According to transition-state theory on r2SCAN+rVV10 (no better than guessing on published processes), the initial uptake of methylsilane with no inhibitor on bare Si(100), with buckled dimers (p(2×2)) versus amorphous HfO2 with 6.7 OH per nm² (precursor at 10 Pa) (remark: this method missed its lab check on sticking probabilities; first steps on ideal surfaces, not a film's selectivity; one patch of a glass that a learned potential made; this approach missed its lab check on selectivity; uptake on bare Si may be too low) has a log10 uptake rate ratio (bare Si to HfO<sub>2</sub>) at 400 °C of 3.4 and a log10 uptake rate ratio (bare Si to HfO<sub>2</sub>) at 500 °C of 3.0.